PET-MAD-S 1.6 (machine-learned potential) gives tetragonal Hg2Pt (No. 123) (under uniaxial strain of -1.5% in the [110] direction) an energy difference ΔE with respect to the unstrained lattice of 0.617 meV atom⁻¹ and a uniaxial stress σ (positive in tension) of -0.574 GPa. PBE gives orthorhombic SnVSb (No. 70) a volume per atom of 20 Å^3/atom. PBE+D3(BJ) gives ZrTiSe2Te2 (P2/m) (-1.6% biaxial strain in the (001) plane) a volume per atom of 24 Å^3/atom. PBEsol+U predicts that ZnNi3O4 (R-3m) (+2% biaxial strain in the (0001) plane, other dimensions held) has a magnetic moment of 0.0 μB/atom. bond-order (force field) predicts that tetragonal CdZnTe2 (No. 122) has a relative energy E_rel (reference: P-4m2 structure) of -3.27 meV atom⁻¹. PET-OMat-S (machine-learned potential) gives rhombohedral GaAuC2O6 (No. 148) a lowest zone-centre optic mode frequency (negative when imaginary) of 63.93 cm-1. PBEsol predicts that monoclinic V2Nb2Ta2C5N (No. 6) (ε_biax = -1% in the (001) plane) has an a-axis length of 4.985 Å, a lattice parameter b of 5.772 Å, a c of 5.086 Å, a crystal density of 9.259 g/cc, a ⟨d_NN⟩ of 2.072 Å and a shortest center-to-vertex distance in the Nb coordination polyhedron of 2.133 Å. PBEsol gives In2B2P3As (R3m) a formation energy per atom of 0.2 eV per atom. PBEsol gives monoclinic Mo4W3Al (No. 3) (sheared by +3.6% between the [010] and [100] axes) a DOS within ~0.2 eV of E_F of 0.558 states/eV per atom, an energy difference ΔE with respect to the unstrained lattice of 6.656 meV atom⁻¹ and a shear stress τ of 3.867 GPa. PBE gives cubic GaCoRe2 (No. 225) (remark: doubtful: it includes the strain energy of another functional's geometry) a formation energy per atom of 0.3 eV per atom. PBEsol predicts that ScInAl2N4 (P3m1) has a CBM effective mass of 0.28 m_e. PET-OMat-S (machine-learned potential) predicts that tetragonal InAg (No. 123) (ε_biax = -1% in the (100) plane) has a volume per atom of 21 Å^3/atom. r2SCAN predicts that orthorhombic Hf2CaO5 (No. 63) (ε_biax = +0.75% in the (001) plane) has an energy difference ΔE with respect to the unstrained lattice of 1.410 meV atom⁻¹ and an average of the two in-plane principal stresses (tension taken as positive) of 2.299 GPa. PBE predicts that NiAg (R-3m) (+0.5% uniaxial strain along [0001]) has a mean carrier speed at the Fermi energy of 3.123 10⁵ m/s. PBEsol gives monoclinic GaAlIn3As5 (No. 8) (under uniaxial strain of -1% in the [010] direction) a longest Al–neighbour distance in the first coordination sphere of 2.475 Å and an average lateral strain of 0.267 %. HSE06 predicts that monoclinic InAlSc2Y2N6 (No. 10) has a computed band gap of 1.8 eV.